crystal	case	functional	remark	Franck–Condon (vertical) charge transition level, -1 → 0, above the Si0.75Ge0.25 valence band edge [eV]	E_relax after vertical transition (-1 → 0) [eV]	mass-weighted displacement ΔQ between charge states 0 and -1 [amu^½ Å]
interstitial H near the interface of nitrided SiO2 on Si0.75Ge0.25(110) strained to Si	9.5 Å into the Si0.75Ge0.25 from interface 1, bonded to 2 Si at charge +1, bonded to 1 Si at charge -1	HSE06 hybrid DFT	one site in one model; a metastable level; this method missed its lab check; includes rebonding	0.02	0.25	6.1